First-principles data

crystal	symmetry	functional	result
CeLiFr$_{2}$I$_{6}$	Fm$\bar{3}$m, cubic	r²SCAN+U	mean Bader charge on francium atoms 0.87 e; mean Bader charge on lithium atoms 0.92 e; mean Bader charge on cerium atoms 1.85 e; mean Bader charge on iodine atoms -0.75 e
Mn$_{3}$Ti$_{2}$Si$_{4}$	Cmce, orthorhombic	r2SCAN	mean Bader charge on titanium atoms 1.37 e; mean Bader charge on manganese atoms -0.11 e; mean Bader charge on silicon atoms -0.60 e
Y$_{2}$LaK$_{3}$Te$_{6}$	C2/m, monoclinic	r²SCAN+rVV10	mean Bader charge on potassium atoms 0.79 e; mean Bader charge on lanthanum atoms 1.76 e; mean Bader charge on yttrium atoms 1.89 e; mean Bader charge on tellurium atoms -1.32 e
Rb$_{2}$IF	P4/nmm, tetragonal	r²SCAN+rVV10	mean Bader charge on rubidium atoms 0.85 e; mean Bader charge on iodine atoms -0.81 e; mean Bader charge on fluorine atoms -0.88 e
LuB$_{12}$H$_{12}$	C2/c, monoclinic	r2SCAN	mean Bader charge on lutetium atoms 1.66 e; mean Bader charge on boron atoms 0.49 e; mean Bader charge on hydrogen atoms -0.63 e
CsK3S2	P-4m2	r²SCAN+rVV10	mean Bader charge on cesium atoms 0.71 e; mean Bader charge on potassium atoms 0.79 e; mean Bader charge on sulfur atoms -1.54 e
PaBiSe$_{4}$	P2/m, monoclinic	r²SCAN+rVV10	mean Bader charge on bismuth atoms 1.17 e; mean Bader charge on protactinium atoms 2.15 e; mean Bader charge on selenium atoms -0.83 e
Hg2CdTe2Se	Cmc21	r²SCAN+rVV10	mean Bader charge on mercury atoms 0.24 e; mean Bader charge on cadmium atoms 0.71 e; mean Bader charge on tellurium atoms -0.28 e; mean Bader charge on selenium atoms -0.63 e
Cu$_{2}$GeSiTe$_{4}$	Fmm2, orthorhombic	r²SCAN+rVV10	mean Bader charge on copper atoms 0.23 e; mean Bader charge on germanium atoms 0.42 e; mean Bader charge on silicon atoms 0.77 e; mean Bader charge on tellurium atoms -0.41 e
V$_{2}$MgCuBa$_{2}$F$_{14}$	C2/c, monoclinic	r²SCAN+U	mean Bader charge on barium atoms 1.76 e; mean Bader charge on copper atoms 1.39 e; mean Bader charge on magnesium atoms 1.82 e; mean Bader charge on vanadium atoms 2.11 e; mean Bader charge on fluorine atoms -0.78 e
IrRhSc$_{2}$	Fm$\bar{3}$m, cubic	r2SCAN	mean Bader charge on scandium atoms 1.61 e; mean Bader charge on rhodium atoms -1.28 e; mean Bader charge on iridium atoms -1.94 e
C6H8I4N4Pb	C2/c	r²SCAN+rVV10	mean Bader charge on lead atoms 1.02 e; mean Bader charge on carbon atoms 0.67 e; mean Bader charge on nitrogen atoms -1.32 e; mean Bader charge on hydrogen atoms 0.34 e; mean Bader charge on iodine atoms -0.62 e